When electron-impact ion-pair formation from gas-phase IrH(PF3) giving Ir(PF3)⁺ and H⁻ is calculated with ωB97M-V//ωB97X-D3(BJ) (remark: not checked against measurements; unsure, as CCSD(T) disagrees; includes a large, rough spin-orbit shift), the thermochemical threshold at 0 K is 10.08 eV.